Simulation summary

Within PBEsol on r²SCAN geometries, vacancy-assisted Mn migration in Ti2CN (I41/amd) (ordered-alloy cell, substitutional defect at Ti as a complex with a Ti monovacancy) (remark: the same calculation in r2SCAN missed its lab check) is found to have an activation energy of diffusion at a fixed vacancy concentration of 3.76 eV.
Vacancy-assisted Rh migration in TiSi2 (Fddd) (starting from Rh_Si + V_Si, lowest-energy pair with Rh moved to the Ti site, axes a < b < c) was studied in optB86b-vdW on r²SCAN geometries (remark: the same calculation in r2SCAN missed its lab check), where its activation energy of diffusion at a fixed vacancy concentration equals 0.18 eV.